DFT results

Q: What does ωB97M-V//ωB97X-D3(BJ) give for gaseous AlCpCl (name: chloro(cyclopentadienyl)aluminium)?
A: The proportion of Al 3s character in the extra electron's orbital at the rearranged anion geometry is 58 %, the proportion of Al 3p character in the extra electron's orbital at the rearranged anion geometry is 17 %, the proportion of Cl 3p character in the extra electron's orbital at the rearranged anion geometry is 13 %, the proportion of C 2p character in the extra electron's orbital at the rearranged anion geometry is 8 % and the spatial extent (rms radius) of the excess-electron orbital in the anion at its rearranged geometry is 2.0 Å.